Simulation summary

According to dielectric-dependent r²SCAN hybrid on r²SCAN geometries, sulfur on the phosphorus sublattice at the P-core Lomer dislocation in cubic indium phosphide InP [#216] (Burgers vector 1/2⟨110⟩, line along ⟨110⟩, glide plane (001), core structure: 5/7 ring, one defect per 16.7 Å of line) (remark: the same calculation in r2SCAN missed its lab check in Si; includes the potential of a charged line, which depends on the cell; the crystal between the cell's cores is strongly sheared) has a binding energy to the dislocation in charge state +1 (positive = attractive) of 0.19 eV.